Computed values

β-silicon nitride, Si antisite on the N site (Si(N)), charge 0, spin 1/2, on the N site with 3 Si at a mean 1.73 Å, about C3h symmetry, nucleus: N with 3 Si at 1.71 to 1.74 Å, 3.04 Å from the atom with the most spin, mean of 6 alike / HSE06 (remark: this charge is never the stable one) / isotropic ¹⁴N hyperfine coupling a 5.05 MHz / axial ¹⁴N hyperfine coupling b (A∥ = a + 2b) 0.78 MHz / quadrupole coupling eQVzz/h of ¹⁴N -2.16 MHz / field-gradient asymmetry η 0.33 / net spin on the atom (in its Voronoi cell) 0.016 electrons / net s spin on the atom (in its PAW sphere) 0.002 electrons
wurtzite aluminum nitride in P6_3mc, #186, C at an interstitial site (C(i)), charge 0, spin 1, about Cs symmetry, nucleus: N with 4 Al at 1.86 to 1.90 Å, 2.98 Å from the atom with the most spin, mean of 2 alike / DD-PBE0 on HSE06 geometries (remark: the ground state is unsure) / isotropic ¹⁴N hyperfine coupling a 4.69 MHz / axial ¹⁴N hyperfine coupling b (A∥ = a + 2b) 0.79 MHz / quadrupole coupling eQVzz/h of ¹⁴N -0.46 MHz / net spin on the atom (in its Voronoi cell) 0.029 electrons
beta-gallium oxide in C2/m, #12, N atom occupying an O lattice site (N(O)), charge +2, spin 1/2, on the O site with 3 Ga at a mean 1.91 Å, about C1 symmetry, nucleus: N with 1 O at 1.35 Å and 2 Ga at 1.95 to 2.10 Å, part of the defect and with the most spin / r2SCAN on HSE06 geometries (remark: in a test radical the isotropic part was over 25% off the all-electron value) / isotropic ¹⁴N hyperfine coupling a 54.7 MHz / axial ¹⁴N hyperfine coupling b (A∥ = a + 2b) 36.6 MHz
wurtzite gallium nitride, B–vacancy complex (B(Ga)–V(Ga)), charge 0, spin 3/2, about C1 symmetry, nucleus: N with 1 B at 1.60 Å and 2 Ga at 1.99 to 2.00 Å, with the most spin / r2SCAN on HSE06 geometries (remark: in a test radical the isotropic part was over 25% off the all-electron value) / isotropic ¹⁴N hyperfine coupling a 20.0 MHz / axial ¹⁴N hyperfine coupling b (A∥ = a + 2b) 12.6 MHz
cubic boron nitride, H at an interstitial site (H(i)), charge 0, spin 1/2, about C3v symmetry, nucleus: N with 4 B at 1.55 to 1.56 Å, 3.66 Å from the atom with the most spin, mean of 3 alike / DD-PBE0 on HSE06 geometries / isotropic ¹⁴N hyperfine coupling a 8.59 MHz / axial ¹⁴N hyperfine coupling b (A∥ = a + 2b) 0.47 MHz / quadrupole coupling eQVzz/h of ¹⁴N -0.24 MHz / net spin on the atom (in its Voronoi cell) 0.009 electrons
B1 magnesium oxide, N atom occupying an O lattice site (N(O)), charge 0, spin 1/2, about D3d symmetry, nucleus: N with 6 Mg at 2.13 to 2.14 Å, part of the defect and with the most spin / HSE06 / isotropic ¹⁴N hyperfine coupling a 11.2 MHz / axial ¹⁴N hyperfine coupling b (A∥ = a + 2b) 35.7 MHz / quadrupole coupling eQVzz/h of ¹⁴N 6.87 MHz / field-gradient asymmetry η 0.00 / net spin on the atom (in its Voronoi cell) 0.787 electrons / net s spin on the atom (in its PAW sphere) 0.015 electrons
4H-SiC in P63mc, interstitial N next to interstitial N, 4H polytype, charge -1, spin 1/2, about C1 symmetry, nucleus: N with 1 C at 1.38 Å and 3 Si at 1.80 to 2.01 Å, part of the defect and with the most spin / HSE06 (remark: this charge is never the stable one) / isotropic ¹⁴N hyperfine coupling a 13.9 MHz / axial ¹⁴N hyperfine coupling b (A∥ = a + 2b) 22.3 MHz / quadrupole coupling eQVzz/h of ¹⁴N -3.80 MHz / field-gradient asymmetry η 0.27 / net spin on the atom (in its Voronoi cell) 0.380 electrons / net s spin on the atom (in its PAW sphere) 0.010 electrons
disilicon dinitride oxide in Cmc2_1, #36, Al–vacancy complex (Al(Si)–V(N)), charge -1, spin 1/2, about C1 symmetry, nucleus: N with 3 Si at 1.70 to 1.74 Å, 1.74 Å from the atom with the most spin / r2SCAN on HSE06 geometries (remark: in a test radical the isotropic part was over 25% off the all-electron value) / isotropic ¹⁴N hyperfine coupling a 28.5 MHz / axial ¹⁴N hyperfine coupling b (A∥ = a + 2b) 2.27 MHz
diamond cubic silicon, C–N complex (C(Si)–N(i)), charge 0, spin 1/2, about C1 symmetry, nucleus: N with 3 Si at 1.73 to 1.79 Å, part of the defect, 1.73 Å from the atom with the most spin / r2SCAN on HSE06 geometries (remark: in a test radical the isotropic part was over 25% off the all-electron value) / isotropic ¹⁴N hyperfine coupling a 8.24 MHz / axial ¹⁴N hyperfine coupling b (A∥ = a + 2b) 0.91 MHz
alpha-quartz SiO2 in P3221, Ga on Si's site next to N on O's site, charge -1, spin 1/2, about C1 symmetry, nucleus: N with 1 Si at 1.69 Å and 1 Ga at 1.87 Å, part of the defect and with the most spin / r2SCAN on HSE06 geometries (remark: in a test radical the isotropic part was over 25% off the all-electron value) / isotropic ¹⁴N hyperfine coupling a 49.8 MHz / axial ¹⁴N hyperfine coupling b (A∥ = a + 2b) 40.3 MHz